Simulation summary

Task: estimate the DFT (r2SCAN) result for Sn₈Ge₃C₅ (Pm, no. 6).
Answer: average distance from the C site to its 4 nearest neighbors 2.061 Å